Calculated properties

Crystal; System; Functional; Remark; Result
ZrCl₄ on Ru(0001) with one hcp-hollow O per four surface Ru atoms in a (2×2) arrangement; coverage 0.99 per nm², intact; r2SCAN+rVV10; -; "net Bader charge on the adsorbate -0.04 e; work function change on adsorption 0.17 eV"
the reaction CH3C(O)CHCHCHCHCH* → CH2C(O)CHCHCHCHCH* + H* on Mo(110); -; RPBE//rev-vdW-DF2; -; activation barrier from the adsorbed reactant 0.96 eV
methylated amorphous SiO2 (a model of SiOCH), with 2.8 Si-CH3 and 1.4 OH per nm²; "reaction [C2H3O2]* + Hf(NMe2)4 → NMe2* + [C2H3O2]Hf(NMe2)3 (Hf(NMe2)4 = tetrakis(dimethylamido)hafnium) at a full inhibitor layer of acetic acid (bound by AcOH + OH* → C2H3O2* + H2O; 0.7 per nm²), 1.45 nm² cell"; optB88-vdW//r2SCAN+rVV10; "not checked against measurements; one patch of a glass that a learned potential made; the by-product is still bonded; the slab may have a lower form"; reaction energy (from the separated reactants to an intermediate that still holds the by-product) -0.80 eV
single-layer WS₂ stacked on polar single-layer CuBiP₂S₆; 2×2 on 1×1 cells, the polar layer strained to fit, the polar layer's dipole away from WS2, which lies on its side without the Cu; rev-vdW-DF2; not checked against measurements; "interlayer binding energy 16.79 meV/Å²; interlayer spacing between the facing atomic planes 3.250 Å; electrostatic potential step (vacuum above minus below) -0.315 V"
amorphous InGaZnO4 (cooled at 3 K/ps); "O atom (bonded to 2 In, 1 Ga and 1 Zn; 3.07 Å from the defect) at an O vacancy holding two H (charge 0; as two H on metals; the missing O was bonded to 2 In and 1 Ga; nearest metals Ga at 1.9 Å, In at 2.0 Å, In at 2.5 Å, Zn at 3.1 Å and Ga at 3.4 Å)"; r²SCAN; "such values missed their lab check; a learned potential made the glass"; "quadrupole coupling C_Q of ¹⁷O -1.94 MHz; field-gradient asymmetry η 0.54"
tetragonal (P42/nmc) Hf0.5Zr0.5O2 with Gd on 6.25% of the cation sites, Ge on 3.12% of the cation sites and compensating vacancies on 1.56% of the O sites; stress-free, one quasi-random Zr15Hf14Gd2GeO63 cell; r2SCAN+rVV10; -; "effective coordination number of Ge 4.0; mean bond length of Ge 1.786 Å; effective coordination number of O 3.3; mean bond length of O 2.133 Å"
amorphous Ta₂O₅ surface with an OH density of 4.7 nm⁻²; "reaction O-H* + MoCl5 → O-MoCl4* + HCl at a full inhibitor layer of (dimethylamino)trimethylsilane (bound by SiMe3(NMe2) + H* → SiC3H9* + C2H7N; 3.9 per nm²), less one molecule per cell,, 1.27 nm² cell"; HSE06-D3(BJ)//r2SCAN+rVV10; "not checked against measurements; from a constrained structure, not a true saddle; one patch of a glass that a learned potential made; the slab has a lower form; the true top may be higher"; "transition-state energy (relative to the separated reactants) 0.72 eV; activation barrier (from the adsorbed state) 1.40 eV; shift of the transition-state energy by the inhibitor (inhibited less uninhibited surface, each at its best site) 3.17 eV"
clean Si(001)-2x1 with its in-plane lattice constant changed by −1.5%; "reaction SiH2Cl2(g) → SiH2Cl* + Cl* (dissociative adsorption; the two halves go to the two atoms of one dimer) at whichever two nearby dimer atoms give the lowest path (bare Si and bare Si), 2.29 nm² cell"; r2SCAN+rVV10; -; "zero-point correction to the activation barrier (from the adsorbed state) -0.01 eV; zero-point correction to the transition-state energy (relative to the separated reactants) 0.00 eV; zero-point correction to the adsorption energy before reaction 0.02 eV; zero-point correction to the reaction energy (from the separated reactants to the product) 0.02 eV"